Calculated properties

DFT-r2SCAN predicts that CuTi [R-3m] has a density of states within about 0.2 eV of the Fermi level of 1.178 states/eV per atom and a mean Fermi velocity of 3.380 10⁵ m/s.
PET-OMat-S (machine-learned potential) gives PtSi4WZr2 [Pm] (remark: without LO-TO splitting) a highest zone-center phonon of 400 cm-1.
DFT (LDA) gives AuPdSn2 [P-3m1] (remark: doubtful: it includes the strain energy of another functional's geometry) a formation energy of -0.36 eV/atom.
optB86b-vdW predicts that C2HfZr [R-3m] (on the lattice of ZrTaC2) has a density of states within about 0.2 eV of the Fermi level of 0.144 states/eV per atom.
Stillinger-Weber (force field) gives Hg5S3Se2 [I-4m2] an elastic constant C44 of 26.30 GPa, a Poisson's ratio (Hill average) of 0.341, a longitudinal speed of sound in a polycrystal of 3.367 km/s, a transverse speed of sound in a polycrystal of 1.655 km/s and an elastic Debye temperature of 186.1 K.
MACE-MPA-0 (machine-learned potential) gives AlAs2Ga3N2 [Cmm2] (+1% biaxial strain in the (001) plane) (remark: doubtful: it relaxed to a cell whose proportions differ from the given one's by over 8%) an energy relative to the unstrained cell of 0.842 meV/atom and a mean in-plane stress, positive in tension of 0.803 GPa.
DFT-r2SCAN predicts that FeMnNiPt [Pmm2] (-1.5% biaxial strain in the (001) plane) has a magnetic moment of 0.00 μB/atom.
LAK gives CdPbZn2 [F-43m] a formation energy of 0.30 eV/atom.
SCAN gives Ge3Si3N8 [Pm] (+1.5% biaxial strain in the (001) plane) a calculated band gap of 3.51 eV.
PET-MAD-S 1.6 (machine-learned potential) gives O4SiSn [P21] (-0.5% biaxial strain in the (010) plane) an energy relative to the unstrained cell of 0.134 meV/atom and a mean in-plane stress, positive in tension of -0.298 GPa.
DFT-r2SCAN predicts that MgO4Zn3 [P3m1] (-1% biaxial strain in the (0001) plane) has a strain normal to the (0001) plane of 1.002 %.
PET-OMat-S (machine-learned potential) gives ZrPdNi2Si4 [Pm] a shear modulus (Hill average) of 51.20 GPa, a Young's modulus (Hill average) of 136.6 GPa, a Poisson's ratio (Hill average) of 0.334, a longitudinal speed of sound in a polycrystal of 5.772 km/s, a transverse speed of sound in a polycrystal of 2.881 km/s and an elastic Debye temperature of 395.7 K.